When TaAs (tantalum arsenide) (space group I4<sub>1</sub>md, tetragonal) is calculated with r²SCAN (remark: not checked against measurements), the bulk ballistic G/A along [110] (T = 300 K) is 0.0438 ×10¹⁵ S/m².

We ran PBEsol + non-self-consistent spin-orbit coupling on rescaled r²SCAN geometries on ZrN (zirconium nitride) (space group Fm-3m, cubic) (remark: not checked against measurements) and found that its bulk ballistic G/A along [1-10] (T = 300 K) is 1.14 ×10¹⁵ S/m².

We ran PBEsol on rescaled r²SCAN geometries on NiSi<sub>2</sub> (nickel disilicide) (space group Fm-3m, cubic) (remark: not checked against measurements) and found that its bulk ballistic G/A along [10-1] (T = 300 K) is 0.584 ×10¹⁵ S/m².

When MoP (molybdenum phosphide) (space group P-6m2, hexagonal) is calculated with RPBE on rescaled r²SCAN geometries (remark: not checked against measurements), the bulk ballistic G/A along [1-100] (T = 300 K) is 0.597 ×10¹⁵ S/m².

When RuSi (ruthenium monosilicide) (space group Pm-3m, cubic) is calculated with PBEsol on rescaled r²SCAN geometries (remark: not checked against measurements), the bulk ballistic G/A along [1-10] (T = 300 K) is 0.451 ×10¹⁵ S/m².

When NbP (niobium phosphide) (space group I4<sub>1</sub>md, tetragonal) is calculated with PBEsol on rescaled r²SCAN geometries (remark: not checked against measurements), the bulk ballistic G/A along [110] (T = 300 K) is 0.0720 ×10¹⁵ S/m².

When IrSi (iridium monosilicide) (space group Pnma, orthorhombic) is calculated with RPBE on rescaled r²SCAN geometries (remark: not checked against measurements), the bulk ballistic G/A along [100] (T = 300 K) is 0.197 ×10¹⁵ S/m².

We ran r²SCAN on Cu (copper) (space group Fm-3m, cubic) (remark: not checked against measurements) and found that its bulk ballistic G/A along [1-21] (T = 300 K) is 1.13 ×10¹⁵ S/m².

We ran r²SCAN on WSi2 (space group I4/mmm) (remark: not checked against measurements) and found that its bulk ballistic G/A along [001] (T = 300 K) is 0.135 ×10¹⁵ S/m².

We ran RPBE on rescaled r²SCAN geometries on Al<sub>3</sub>Sc (scandium trialuminide) (space group Pm-3m, cubic) (remark: not checked against measurements) and found that its bulk ballistic G/A along [1-10] (T = 300 K) is 0.562 ×10¹⁵ S/m².

When Os (osmium) (space group P6<sub>3</sub>/mmc, hexagonal) is calculated with RPBE on rescaled r²SCAN geometries (remark: not checked against measurements), the bulk ballistic G/A along [10-10] (T = 300 K) is 1.12 ×10¹⁵ S/m².

When AlIr (space group Pm-3m, cubic) is calculated with PBEsol on rescaled r²SCAN geometries (remark: not checked against measurements), the bulk ballistic G/A along [100] (T = 300 K) is 0.343 ×10¹⁵ S/m².